First-principles data

formula  space group  case  theory  remark  result
LuYO3  P2/m  -  DFT-PBEsol  -  polycrystalline transverse sound velocity 2.495 km/s; Debye temperature from elastic constants 356.6 K
rock salt InN  -  +1.5% axial strain in the [110] direction  MS-B86bl  -  electronic density of states near the Fermi level (within about 0.2 eV) 0.043 states/eV per atom; total energy per atom referenced to zero strain 1.920 meV per atom; σ (uniaxial, tension positive) 3.758 GPa
ordered Mg0.25Hg0.125Zn0.625S  P3m1  -  DFT-HSE06  -  ΔEf -1.01 eV/atom
Ca5As8  C2/m  -  optPBE-vdW  -  ΔEf -0.87 eV/atom
Ba3NiO4  R-3c  -  DFT-r2SCAN  -  lattice parameter along the a axis 7.825 angstrom; lattice parameter c 16.68 angstrom; theoretical density 6.021 g cm⁻³; mean NN distance 2.274 angstrom; shortest Ni nearest-neighbour distance 1.816 angstrom; d_max from Ni to its first coordination shell 1.816 angstrom
MgAg2Sn  P4/mmm  -  PBEsol+SOC  -  ΔEf -0.15 eV/atom
LaNiSi  Fdd2  -  DFT-PBEsol  -  electronic density of states near the Fermi level (within about 0.4 eV) 0.789 states/eV per atom
Sr2TeF2  I4/mmm  -  HSE06+BSE  -  Eb (lowest direct exciton) 0.515 eV; lowest optically allowed excitonic transition energy 2.870 eV; refractive index at 589 nm including excitonic effects 2.377
ordered AlP0.25As0.5Sb0.25  P-42m  -  DFT-r2SCAN  -  directional harmonic mean hole mass ⟨1/mh*⟩⁻¹ 0.265 mₑ
In2Ga3P3Bi2  R3m  using the In2Ga3As3Bi2 cell parameters  DFT-PBEsol  -  lowest q = 0 optical phonon frequency ν_opt (minus sign if imaginary) 23.55 cm-1
TaNb2Mn  Immm  -  DFT-HSE06  -  electronic density of states near the Fermi level (within about 0.2 eV) 0.430 states/eV per atom; average band velocity magnitude at EF 6.267 10⁵ m/s
K3NaO2  P-4m2  -  r2SCAN+D4  doubtful: it includes the strain energy of another functional's geometry  ΔEf -1.20 eV/atom